Relaxed structures from a DFT study of a regular Si-O bond near the interface of SiO2 on the polar faces of 4H-SiC

They can include metastable forms and reference structures, such as a clean host or a free molecule. Learned potentials proposed many of the starting structures, and made any amorphous part.

A reaction's end (C91FH9O63Si120), relaxed in r2SCAN:
284
Lattice="11.0972 0 0 -0.4268 11.089 0 -0.8096 0.6209 25.9901" pbc="T T T"
C 4.052 4.648 0.501
C 3.161 7.637 0.622
C 7.952 1.055 0.739
C 4.926 1.646 0.651
C 0.963 5.313 0.725
C 6.151 6.877 0.697
C 8.273 9.039 0.708
C 10.843 0.126 0.767
C 1.878 2.396 0.757
C 10.004 3.066 0.788
C 7.025 3.904 0.776
C 9.178 6.082 0.808
C 0.177 8.304 0.8
C 5.293 9.83 0.784
C 2.31 10.576 0.755
Si 3.619 2.912 1.231
Si 2.746 5.866 1.165
Si 6.588 2.19 1.349
Si 5.73 5.145 1.29
Si 4.868 8.099 1.328
Si 1.889 8.833 1.338
Si 7.025 10.335 1.267
Si 1.452 0.676 1.378
Si 0.597 3.593 1.381
Si 8.73 4.333 1.387
Si -0.232 6.6 1.43
Si 7.847 7.334 1.35
Si 9.977 9.514 1.379
Si 4.025 11.057 1.363
Si 9.625 1.379 1.496
C 2.743 5.86 3.123
C 6.587 2.169 3.236
C 3.613 2.915 3.162
C 5.721 5.129 3.193
C 7.869 7.336 3.234
C 4.87 8.089 3.214
C 1.898 8.823 3.229
C 7.026 10.329 3.19
C 4.027 11.053 3.242
C 1.461 0.686 3.26
C 9.595 1.405 3.331
C 0.612 3.626 3.261
C 8.728 4.375 3.261
C -0.228 6.59 3.285
C 9.994 9.538 3.261
Si 5.302 3.405 3.841
Si 2.333 4.144 3.819
Si 4.441 6.359 3.82
Si 1.49 7.09 3.848
Si 6.584 8.589 3.834
Si 6.164 0.447 3.86
Si 3.177 1.196 3.856
Si 0.203 1.913 3.92
Si 8.291 2.651 3.889
Si 10.439 4.862 3.889
Si 7.431 5.613 3.853
Si 9.575 7.822 3.887
Si 3.599 9.324 3.863
Si 0.612 10.044 3.88
Si 8.719 10.768 3.898
C 5.306 3.402 5.743
C 2.336 4.147 5.733
C 7.436 5.618 5.746
C 4.446 6.366 5.726
C 1.487 7.095 5.746
C 6.582 8.587 5.736
C 6.163 0.438 5.755
C 3.177 1.194 5.761
C 0.194 1.918 5.796
C 8.291 2.653 5.77
C 10.437 4.872 5.768
C 9.578 7.829 5.771
C 3.599 9.325 5.76
C 0.614 10.05 5.777
C 8.717 10.776 5.781
Si 1.474 0.69 6.406
Si 9.572 1.417 6.388
Si 6.579 2.16 6.378
Si 3.606 2.915 6.386
Si 0.633 3.651 6.382
Si 8.723 4.383 6.371
Si 5.722 5.135 6.358
Si 2.756 5.867 6.381
Si -0.222 6.601 6.372
Si 7.858 7.351 6.365
Si 4.877 8.09 6.372
Si 1.9 8.82 6.391
Si 10.003 9.553 6.403
Si 7.007 10.299 6.397
Si 4.03 11.047 6.391
C 8.728 4.385 8.248
C 5.719 5.142 8.241
C -0.216 6.609 8.25
C 7.857 7.362 8.244
C 1.472 0.696 8.298
C 9.57 1.417 8.262
C 6.576 2.154 8.264
C 3.606 2.913 8.286
C 0.637 3.654 8.262
C 2.753 5.869 8.281
C 4.879 8.093 8.27
C 1.899 8.823 8.285
C 10.002 9.562 8.291
C 7.006 10.306 8.292
C 4.028 11.046 8.291
Si 6.988 3.892 8.831
Si 9.158 6.142 8.828
Si 7.869 0.942 8.921
Si 4.874 1.679 8.938
Si 1.903 2.428 8.928
Si 10.033 3.131 8.857
Si 4.028 4.637 8.918
Si 1.048 5.372 8.915
Si 6.157 6.861 8.891
Si 3.182 7.593 8.923
Si 0.19 8.329 8.91
Si 8.287 9.078 8.917
Si 5.303 9.812 8.93
Si 2.324 10.549 8.922
Si -0.672 11.293 8.917
C 10.044 3.12 10.723
C 6.982 3.894 10.677
C 9.16 6.152 10.675
C 7.872 0.952 10.836
C 1.901 2.437 10.836
C 4.033 4.641 10.825
C 1.047 5.369 10.825
C 6.161 6.867 10.787
C 3.186 7.597 10.831
C 0.185 8.327 10.804
C 8.282 9.086 10.822
C 5.303 9.816 10.842
C 2.318 10.552 10.813
C -0.678 11.303 10.812
C 4.873 1.68 10.866
Si 8.729 4.388 11.105
Si 1.461 0.704 11.416
Si 6.604 2.213 11.424
Si 5.766 5.133 11.389
Si -0.26 6.588 11.405
Si 7.88 7.33 11.392
Si 1.889 8.826 11.435
Si 10.004 9.574 11.42
Si 9.579 1.451 11.476
Si 3.596 2.934 11.498
Si 0.597 3.649 11.467
Si 2.759 5.872 11.466
Si 4.894 8.09 11.477
Si 7.004 10.321 11.48
Si 4.012 11.025 11.485
C 8.738 4.375 12.829
C 1.455 0.705 13.275
C 6.621 2.249 13.317
C 5.809 5.133 13.268
C -0.282 6.557 13.302
C 7.907 7.304 13.277
C 1.871 8.822 13.311
C 10.004 9.588 13.295
C 0.557 3.651 13.425
C 2.778 5.885 13.374
C 4.913 8.084 13.42
C 6.985 10.334 13.415
C 3.998 11.009 13.418
C 9.571 1.472 13.479
C 3.579 2.953 13.462
Si 7.633 5.477 13.803
Si 6.12 0.549 13.939
Si 3.131 1.182 13.933
Si 8.347 2.919 13.885
Si 5.351 3.469 13.948
Si 10.189 4.824 13.863
Si 4.545 6.334 13.944
Si 1.416 7.095 13.921
Si 9.604 7.833 13.86
Si 0.612 10.068 13.905
Si 0.217 1.903 14.024
Si 6.656 8.534 13.988
Si 8.716 10.79 14.001
Si 2.24 4.223 14.059
Si 3.546 9.219 14.075
C 8.702 4.445 15.155
H 1.257 7.145 15.369
O 5.82 1.127 15.526
O 9.601 7.928 15.496
O 0.694 10.243 15.549
O 2.987 1.061 15.591
O 5.515 3.705 15.572
O 4.775 6.213 15.578
O 7.044 8.417 15.591
O 8.708 10.452 15.626
H 4.863 1.23 15.715
O 0.461 1.685 15.683
O 1.988 4.488 15.678
O 3.277 8.849 15.669
Si 1.558 0.565 16.25
H 8.677 4.479 16.24
Si 8.494 8.916 16.168
F 5.423 10.153 16.303
Si 5.18 4.957 16.534
Si 2.398 5.103 17.134
H 10.432 1.693 17.177
O 2.438 6.719 17.171
Si 3.109 8.209 17.17
O 7.472 1.382 17.309
Si 5.787 11.425 17.271
O 3.886 4.548 17.41
O 6.262 5.282 17.682
O 8.653 8.797 17.743
O 4.846 1.102 17.803
O 1.264 11.502 17.844
O 4.563 8.154 17.873
O 10.026 1.402 18.004
O 2.112 9.096 18.09
O 1.526 4.48 18.349
Si 8.562 1.963 18.356
O 8.628 3.606 18.374
O 6.198 10.336 18.462
O 8.902 6.309 18.676
Si 5.563 8.912 18.904
Si 8.353 7.808 18.987
Si 1.479 10.304 18.96
Si 4.6 2.001 19.136
O 5.597 3.247 19.213
Si 5.896 4.837 19.243
O 3.075 2.519 19.281
O 6.753 7.863 19.256
Si 8.683 4.868 19.404
O 0.037 9.986 19.608
Si 1.944 3.596 19.664
O 8.132 1.421 19.812
H 4.81 5.621 19.82
O 7.24 4.995 20.133
O 0.623 2.835 20.214
O 4.683 9.279 20.209
O 2.466 10.636 20.224
O 4.993 1.011 20.345
O 9.132 8.398 20.263
O 9.824 4.635 20.516
Si 10.088 9.589 20.778
Si 4.015 10.638 20.768
O 2.457 4.572 20.886
Si 8.657 1.061 21.282
Si -0.47 3.442 21.262
O 9.166 10.825 21.264
O 9.605 2.302 21.745
O 1.049 6.633 21.735
O -0.185 8.989 22.042
O 7.344 0.872 22.234
Si 1.645 5.181 22.16
O 4.481 10.625 22.323
O 0.402 4.148 22.459
Si 0.217 7.598 22.735
Si 5.609 11.506 23.1
O 9.973 6.782 23.188
O 2.508 5.461 23.505
O 5.226 1.583 23.837
O 1.164 7.885 24.024
O 8.812 4.476 24.104
O 4.138 3.712 24.241
O 9.758 2.056 24.335
O 5.061 6.012 24.303
O 3.934 8.21 24.271
O 6.675 8.261 24.279
O 2.352 10.119 24.328
O 8.704 10.393 24.338
O -0.011 11.268 24.331
O 2.626 1.595 24.366
O 6.153 10.671 24.362
Si 9.584 5.887 24.468
Si 3.67 5.181 24.603
Si 4.08 2.214 24.756
Si 5.314 7.531 24.817
Si 2.432 8.567 24.759
Si 7.317 9.681 24.849
Si 1.49 11.336 24.902
Si 9.623 11.647 24.892
Si 8.784 3.141 25.052
O 7.432 2.16 25.332
O -0.102 5.67 25.286
O 8.552 6.789 25.349
H 0.986 3.028 25.652
H 6.245 4.511 25.671
H -0.655 8.881 25.694
H 4.448 10.461 25.682

A reaction's end (C91FH9O63Si120), relaxed in HSE06:
284
Lattice="11.0972 0 0 -0.4268 11.089 0 -0.8096 0.6209 25.9901" pbc="T T T"
C 4.057 4.634 0.512
C 3.164 7.624 0.637
C 7.962 1.047 0.743
C 4.933 1.634 0.657
C 0.967 5.299 0.733
C 6.151 6.863 0.713
C 8.268 9.035 0.705
C 10.849 0.114 0.778
C 1.885 2.381 0.772
C 10.012 3.051 0.803
C 7.03 3.89 0.789
C 9.182 6.068 0.812
C 0.179 8.29 0.815
C 5.304 9.818 0.788
C 2.316 10.56 0.771
Si 3.626 2.897 1.241
Si 2.749 5.851 1.18
Si 5.733 5.129 1.302
Si 4.872 8.086 1.339
Si 7.031 10.328 1.281
Si 1.457 0.661 1.391
Si 6.594 2.176 1.361
Si 0.605 3.578 1.397
Si 8.735 4.32 1.399
Si -0.229 6.584 1.445
Si 7.85 7.323 1.353
Si 1.892 8.819 1.353
Si 9.977 9.501 1.383
Si 4.032 11.043 1.369
Si 9.631 1.365 1.51
C 2.748 5.842 3.131
C 6.591 2.151 3.245
C 3.618 2.897 3.169
C 5.724 5.111 3.201
C 7.873 7.319 3.236
C 4.874 8.072 3.222
C 1.902 8.804 3.239
C 7.031 10.312 3.198
C 4.032 11.035 3.248
C 1.466 0.667 3.269
C 9.6 1.387 3.342
C 0.617 3.607 3.273
C 8.733 4.356 3.27
C -0.224 6.571 3.297
C 9.995 9.52 3.265
Si 5.306 3.386 3.848
Si 2.34 4.124 3.826
Si 4.445 6.341 3.827
Si 6.588 8.571 3.838
Si 6.168 0.428 3.866
Si 3.183 1.178 3.861
Si 0.208 1.894 3.927
Si 8.295 2.632 3.895
Si 10.442 4.843 3.897
Si 7.434 5.594 3.857
Si 1.495 7.071 3.855
Si 9.578 7.803 3.891
Si 3.604 9.306 3.869
Si 0.615 10.025 3.884
Si 8.722 10.749 3.904
C 5.309 3.379 5.747
C 2.342 4.124 5.737
C 7.438 5.595 5.747
C 4.45 6.342 5.73
C 1.491 7.071 5.75
C 6.586 8.564 5.736
C 6.166 0.415 5.757
C 3.182 1.171 5.763
C 0.198 1.895 5.8
C 8.293 2.63 5.774
C 10.44 4.847 5.773
C 9.581 7.805 5.772
C 3.604 9.303 5.762
C 0.618 10.027 5.778
C 8.72 10.752 5.782
Si 1.479 0.666 6.405
Si 9.575 1.393 6.386
Si 6.581 2.136 6.379
Si 3.61 2.891 6.389
Si 0.638 3.627 6.382
Si 8.724 4.36 6.373
Si 5.725 5.11 6.361
Si 2.76 5.842 6.384
Si -0.219 6.576 6.37
Si 7.861 7.326 6.361
Si 4.881 8.066 6.371
Si 1.905 8.796 6.39
Si 10.006 9.53 6.399
Si 7.011 10.276 6.397
Si 4.034 11.025 6.392
C 8.727 4.357 8.249
C 5.722 5.111 8.243
C -0.215 6.58 8.244
C 7.858 7.332 8.236
C 1.477 0.669 8.294
C 9.573 1.39 8.257
C 6.576 2.125 8.26
C 3.611 2.884 8.287
C 0.643 3.627 8.259
C 2.757 5.84 8.28
C 4.883 8.064 8.266
C 1.905 8.796 8.28
C 10.007 9.535 8.282
C 7.009 10.279 8.287
C 4.032 11.02 8.289
Si 10.037 3.105 8.846
Si 6.987 3.857 8.834
Si 9.159 6.115 8.822
Si 7.87 0.917 8.914
Si 4.879 1.65 8.943
Si 1.907 2.4 8.925
Si 4.03 4.606 8.919
Si 1.051 5.346 8.91
Si 6.16 6.83 8.887
Si 3.186 7.564 8.917
Si 0.194 8.299 8.897
Si 8.29 9.045 8.901
Si 5.304 9.783 8.925
Si 2.33 10.522 8.917
Si -0.667 11.266 8.906
C 10.05 3.093 10.705
C 6.978 3.846 10.682
C 9.158 6.121 10.668
C 7.873 0.921 10.822
C 1.905 2.408 10.831
C 4.034 4.605 10.827
C 1.05 5.342 10.818
C 6.161 6.828 10.782
C 3.19 7.564 10.821
C 0.188 8.292 10.782
C 8.286 9.045 10.793
C 5.303 9.782 10.831
C 2.325 10.522 10.807
C -0.671 11.274 10.796
C 4.875 1.647 10.873
Si 8.728 4.354 11.087
Si 1.469 0.674 11.405
Si 9.581 1.426 11.446
Si 6.603 2.163 11.449
Si 5.768 5.091 11.387
Si -0.262 6.559 11.392
Si 7.876 7.298 11.385
Si 1.89 8.793 11.41
Si 10.006 9.539 11.383
Si 7.013 10.28 11.442
Si 3.597 2.897 11.505
Si 0.599 3.622 11.453
Si 2.762 5.841 11.458
Si 4.899 8.055 11.467
Si 4.019 10.995 11.49
C 8.735 4.337 12.809
C 10.005 9.553 13.245
C 1.47 0.674 13.268
C 5.814 5.079 13.262
C -0.289 6.528 13.29
C 7.894 7.267 13.279
C 1.865 8.787 13.278
C 7.012 10.283 13.333
C 9.576 1.452 13.415
C 6.619 2.178 13.374
C 0.56 3.626 13.405
C 2.784 5.855 13.365
C 4.919 8.048 13.407
C 4.016 10.972 13.428
C 3.578 2.913 13.478
Si 10.188 4.792 13.838
Si 7.634 5.434 13.787
Si 9.59 7.81 13.835
Si 8.352 2.882 13.869
Si 4.559 6.291 13.936
Si 1.414 7.065 13.898
Si 0.602 10.032 13.859
Si 8.726 10.775 13.917
Si 6.173 0.44 13.986
Si 3.151 1.137 13.958
Si 0.21 1.876 13.973
Si 5.354 3.415 13.961
Si 2.241 4.195 14.047
Si 6.663 8.527 13.965
Si 3.541 9.188 14.028
C 8.718 4.406 15.125
H 1.246 7.129 15.345
O 9.541 7.943 15.463
O 0.622 10.19 15.504
O 8.751 10.518 15.544
O 6.077 0.516 15.605
O 2.91 0.985 15.62
O 0.4 1.66 15.636
O 5.543 3.633 15.582
O 4.821 6.145 15.56
O 7.002 8.573 15.593
O 3.262 8.854 15.615
O 1.986 4.471 15.661
Si 8.504 9.012 16.119
Si 1.427 0.51 16.216
H 8.7 4.445 16.21
Si 5.199 4.894 16.536
H 3.346 11.366 16.612
Si 2.41 5.12 17.097
O 2.489 6.726 17.088
Si 3.057 8.251 17.125
Si 6.36 0.836 17.163
O 7.707 1.729 17.215
H -0.574 1.917 17.161
F 3.677 10.787 17.313
O 3.883 4.532 17.395
O 6.26 5.244 17.695
O 8.801 8.976 17.68
O 5.216 1.829 17.773
O 4.532 8.267 17.775
O 1.139 11.439 17.802
O 6.184 10.492 17.898
O 10.193 1.719 18.045
O 1.965 8.989 18.079
O 1.513 4.582 18.328
Si 8.71 2.209 18.382
O 8.687 3.833 18.505
Si 5.605 9.14 18.599
O 8.984 6.521 18.694
Si 8.402 8.021 18.917
Si 1.459 10.275 18.927
O 6.791 8.1 18.967
Si 4.625 2.345 19.187
O 3.025 2.617 19.242
Si 5.885 5.149 19.313
Si 8.717 5.124 19.481
Si 1.914 3.71 19.65
O 5.392 3.659 19.673
H 4.885 6.135 19.709
O 0.064 10.026 19.691
O 8.211 1.502 19.753
O 4.914 9.595 19.972
O 2.525 10.642 20.112
O 4.972 1.181 20.234
O 0.572 3.002 20.214
O 7.26 5.33 20.15
O 9.018 8.626 20.266
O 9.826 4.866 20.62
Si 4.068 10.789 20.624
Si 10.074 9.703 20.834
O 2.454 4.672 20.87
Si 8.678 1.196 21.267
Si -0.489 3.612 21.286
O 9.239 11 21.32
O 9.551 2.487 21.73
O 1.064 6.713 21.763
O -0.269 9.014 22.091
O 7.341 0.974 22.178
Si 1.67 5.261 22.168
O 4.506 10.723 22.186
O 0.429 4.236 22.487
Si 0.192 7.636 22.767
Si 5.622 11.546 23.039
O 9.978 6.779 23.22
O 2.546 5.513 23.506
O 5.229 1.575 23.844
O 8.831 4.46 24.13
O 1.141 7.922 24.054
O 4.111 3.702 24.241
O 9.756 2.033 24.336
O 5.08 5.994 24.33
O 3.93 8.182 24.287
O 6.673 8.249 24.306
O 6.17 10.652 24.257
O 2.63 1.581 24.383
O 2.38 10.116 24.352
O 8.711 10.38 24.358
O 0 11.253 24.353
Si 9.594 5.873 24.492
Si 3.68 5.178 24.614
Si 4.082 2.204 24.76
Si 5.315 7.516 24.837
Si 2.436 8.562 24.778
Si 7.308 9.682 24.837
Si 1.499 11.323 24.919
Si 9.632 11.631 24.905
Si 8.796 3.121 25.07
O -0.097 5.664 25.313
O 7.448 2.141 25.359
O 8.558 6.763 25.372
H 0.993 3.01 25.668
H 6.251 4.499 25.685
H -0.649 8.865 25.711
H 4.467 10.45 25.685

A reaction's end (C91FH9O63Si120), relaxed in HSE06:
284
Lattice="11.0972 0 0 -0.4268 11.089 0 -0.8096 0.6209 25.9901" pbc="T T T"
C 4.054 4.638 0.511
C 3.164 7.63 0.638
C 7.963 1.052 0.745
C 4.935 1.637 0.658
C 0.965 5.305 0.732
C 6.151 6.867 0.711
C 8.27 9.037 0.71
C 10.849 0.12 0.778
C 1.885 2.386 0.774
C 10.012 3.057 0.804
C 7.03 3.895 0.789
C 9.181 6.074 0.817
C 0.181 8.296 0.817
C 5.304 9.822 0.791
C 2.317 10.567 0.772
Si 3.627 2.901 1.24
Si 2.748 5.856 1.178
Si 5.731 5.133 1.298
Si 4.873 8.09 1.339
Si 7.033 10.332 1.28
Si 1.458 0.666 1.392
Si 6.596 2.18 1.362
Si 0.605 3.584 1.396
Si 8.735 4.325 1.4
Si -0.228 6.59 1.446
Si 7.85 7.327 1.355
Si 1.894 8.824 1.353
Si 9.979 9.506 1.384
Si 4.034 11.048 1.37
Si 9.632 1.37 1.51
C 2.75 5.847 3.132
C 6.594 2.156 3.247
C 3.621 2.902 3.17
C 5.727 5.115 3.201
C 7.875 7.324 3.24
C 4.877 8.077 3.224
C 1.905 8.81 3.241
C 7.034 10.317 3.2
C 4.036 11.04 3.25
C 1.469 0.672 3.271
C 9.602 1.392 3.344
C 0.619 3.613 3.274
C 8.735 4.362 3.273
C -0.221 6.576 3.299
C 9.999 9.526 3.267
Si 5.31 3.391 3.848
Si 2.342 4.129 3.826
Si 4.448 6.345 3.827
Si 6.592 8.576 3.839
Si 6.172 0.433 3.867
Si 3.186 1.183 3.862
Si 0.211 1.899 3.928
Si 8.298 2.638 3.896
Si 10.445 4.848 3.898
Si 7.437 5.599 3.858
Si 1.498 7.076 3.856
Si 9.581 7.808 3.892
Si 3.607 9.311 3.87
Si 0.618 10.03 3.885
Si 8.726 10.754 3.905
C 5.315 3.384 5.749
C 2.346 4.129 5.738
C 4.456 6.347 5.732
C 6.592 8.569 5.74
C 6.172 0.42 5.76
C 3.187 1.176 5.765
C 0.203 1.901 5.801
C 8.299 2.636 5.777
C 10.445 4.852 5.776
C 7.443 5.6 5.75
C 1.496 7.076 5.751
C 9.586 7.81 5.775
C 3.61 9.307 5.765
C 0.623 10.032 5.78
C 8.726 10.758 5.785
Si 1.484 0.672 6.405
Si 9.581 1.399 6.388
Si 6.588 2.141 6.38
Si 3.616 2.896 6.388
Si 0.643 3.632 6.383
Si 8.729 4.365 6.376
Si 5.732 5.115 6.362
Si 2.765 5.847 6.384
Si -0.213 6.582 6.372
Si 7.866 7.332 6.365
Si 4.887 8.07 6.372
Si 1.91 8.801 6.39
Si 10.012 9.534 6.402
Si 7.017 10.281 6.399
Si 4.04 11.03 6.393
C 5.731 5.116 8.246
C -0.207 6.585 8.249
C 7.866 7.338 8.242
C 1.483 0.674 8.294
C 9.58 1.395 8.261
C 6.585 2.13 8.264
C 3.619 2.89 8.288
C 0.65 3.633 8.261
C 8.735 4.362 8.255
C 2.764 5.846 8.282
C 4.891 8.068 8.268
C 1.912 8.8 8.281
C 10.014 9.539 8.286
C 7.018 10.284 8.292
C 4.04 11.025 8.291
Si 6.996 3.862 8.839
Si 9.168 6.119 8.828
Si 7.879 0.922 8.919
Si 4.887 1.657 8.941
Si 1.915 2.406 8.924
Si 10.045 3.11 8.851
Si 4.039 4.613 8.919
Si 1.059 5.351 8.913
Si 6.169 6.835 8.89
Si 3.194 7.569 8.917
Si 0.202 8.304 8.901
Si 8.3 9.051 8.907
Si 5.314 9.786 8.924
Si 2.336 10.526 8.913
Si -0.661 11.271 8.908
C 10.059 3.097 10.711
C 6.989 3.85 10.691
C 9.169 6.124 10.676
C 7.884 0.926 10.834
C 1.915 2.414 10.828
C 4.045 4.614 10.825
C 1.061 5.347 10.822
C 6.173 6.832 10.786
C 3.201 7.57 10.822
C 0.199 8.298 10.79
C 8.298 9.05 10.806
C 5.317 9.784 10.831
C 2.332 10.526 10.8
C -0.665 11.278 10.797
C 4.886 1.655 10.872
Si 8.739 4.357 11.096
Si 1.476 0.679 11.397
Si 5.777 5.096 11.393
Si -0.25 6.564 11.398
Si 7.887 7.301 11.391
Si 1.902 8.799 11.414
Si 10.02 9.546 11.394
Si 7.025 10.285 11.447
Si 9.596 1.431 11.459
Si 6.613 2.169 11.453
Si 3.606 2.91 11.499
Si 0.61 3.626 11.457
Si 2.774 5.848 11.461
Si 4.909 8.056 11.469
Si 4.026 10.998 11.467
C 8.745 4.337 12.819
C 1.478 0.678 13.251
C 5.828 5.082 13.27
C -0.276 6.533 13.297
C 7.908 7.271 13.284
C 1.883 8.794 13.285
C 10.024 9.56 13.26
C 9.594 1.455 13.438
C 6.63 2.18 13.402
C 0.57 3.629 13.405
C 2.797 5.864 13.366
C 4.932 8.047 13.412
C 7.024 10.289 13.356
C 4.023 10.979 13.391
C 3.586 2.931 13.461
Si 10.202 4.795 13.846
Si 7.647 5.436 13.797
Si 9.604 7.815 13.844
Si 6.168 0.441 13.921
Si 3.152 1.158 13.925
Si 8.373 2.887 13.891
Si 1.428 7.072 13.902
Si 0.627 10.045 13.876
Si 8.749 10.778 13.943
Si 0.239 1.878 13.992
Si 5.354 3.426 13.973
Si 2.244 4.209 14.049
Si 4.572 6.288 13.953
Si 6.674 8.52 13.975
Si 3.558 9.193 14.024
C 8.732 4.413 15.137
H 1.272 7.158 15.35
O 9.547 7.941 15.468
O 0.692 10.214 15.515
O 5.801 0.473 15.634
O 2.997 1 15.565
O 0.481 1.661 15.642
O 5.529 3.628 15.593
O 4.831 6.131 15.576
O 7.005 8.57 15.598
O 3.351 8.941 15.64
O 8.762 10.504 15.564
O 1.963 4.516 15.653
H 4.42 11.341 15.726
Si 8.506 9 16.141
Si 1.56 0.532 16.217
H 8.716 4.451 16.222
Si 5.176 4.872 16.571
H 10.447 1.793 17.109
Si 2.388 5.155 17.097
O 2.514 6.765 17.082
Si 3.135 8.274 17.132
O 7.554 1.549 17.156
Si 6.116 0.72 17.388
O 3.838 4.526 17.394
F 4.151 11.006 17.53
O 8.801 8.905 17.694
O 6.197 5.216 17.764
O 4.604 8.248 17.788
O 1.238 11.481 17.808
O 5.337 2.068 17.949
O 10.068 1.614 17.975
O 6.361 10.407 17.97
O 2.083 9.069 18.066
Si 8.571 2.093 18.289
O 1.481 4.619 18.323
O 8.568 3.728 18.439
O 8.94 6.417 18.626
Si 5.662 9.106 18.659
Si 8.423 7.928 18.921
Si 1.51 10.312 18.932
O 6.818 8.042 19.066
Si 4.583 2.432 19.316
O 2.974 2.615 19.256
Si 8.656 5.019 19.415
Si 5.827 5.195 19.391
Si 1.868 3.716 19.635
O 0.096 10.019 19.65
O 8.127 1.447 19.718
H 4.911 6.27 19.755
O 5.198 3.796 19.883
O 4.928 9.613 19.994
O 0.542 2.969 20.173
O 7.246 5.277 20.162
O 9.135 8.494 20.241
O 2.53 10.649 20.158
O 4.936 1.222 20.317
O 9.779 4.779 20.544
Si 4.073 10.799 20.654
Si -0.993 9.66 20.784
O 2.399 4.668 20.864
Si 8.647 1.132 21.209
Si -0.528 3.556 21.244
O 9.195 10.923 21.229
O 9.538 2.406 21.688
O 1.038 6.699 21.77
O -0.237 9.032 22.078
O 7.34 0.923 22.169
Si 1.619 5.236 22.166
O 4.506 10.694 22.216
O 0.368 4.211 22.453
Si 0.189 7.647 22.765
Si 5.623 11.532 23.048
O 9.966 6.805 23.228
O 2.501 5.465 23.51
O 5.235 1.575 23.84
O 8.823 4.472 24.133
O 1.143 7.925 24.053
O 4.13 3.706 24.247
O 9.753 2.043 24.335
O 5.053 6.006 24.317
O 3.929 8.2 24.288
O 6.669 8.253 24.305
O 6.17 10.662 24.285
O 2.633 1.591 24.385
O 2.374 10.125 24.354
O 8.713 10.384 24.359
O -0.002 11.267 24.354
Si 9.587 5.886 24.491
Si 3.662 5.175 24.605
Si 4.09 2.207 24.758
Si 5.308 7.523 24.832
Si 2.432 8.572 24.777
Si 7.311 9.683 24.842
Si 1.498 11.335 24.919
Si 9.628 11.641 24.903
Si 8.793 3.13 25.068
O -0.104 5.671 25.313
O 7.446 2.149 25.362
O 8.553 6.773 25.377
H 0.993 3.015 25.67
H 6.249 4.502 25.685
H -0.647 8.87 25.713
H 4.467 10.454 25.689
